formula; case; functional; ground-state QTAIM charge of C [e]; C Bader charge (core-hole state, incl. hole charge) [e]; Bader electrons gained by the adsorbate upon core-hole creation (overestimates the charge transfer)
α-cristobalite SiO2(101) surface with 4.9 single silanol groups per nm²; "C atom (in a molecule with no bond to the surface; bonded to 3 H and C) of intact adsorbed SiMe3(OEt), coverage 0.61 × 10¹⁴ cm⁻²"; r2SCAN on r2SCAN+rVV10 geometries; -0.01; -1.11; 0.04